Calculations on an O dangling bond (backed by one Al) with F in place of the O near the interface of amorphous Al2O3 on monolayer MoS2 (0.3 Å into the amorphous Al2O3 from interface 2) with r2SCAN+rVV10 (remark: one site in one model; includes a wider rearrangement of the stack; not checked against measurements) yield a passivation reaction energy (negative if exothermic) exchanging atoms with F2 molecules and O2 molecules (Fermi level at mid-gap of monolayer MoS2) of -2.95 eV.

With r2SCAN, we obtain for an O dangling bond (backed by one Si) with F in place of the O near the interface of SiO2 on Si(001) (4.0 Å into the amorphous SiO2 from interface 1) (remark: one site in one model; not checked against measurements) a passivation reaction energy (negative if exothermic) exchanging atoms with F2 molecules and O2 molecules (Fermi level at mid-gap of Si) of -2.31 eV.